DFT results

AlV₄Se₈ in F4̄3m, neutral native Se interstitial (Seᵢ), 26-atom supercell
functional: r2SCAN
maximum atomic displacement in the host lattice: 1.133 angstrom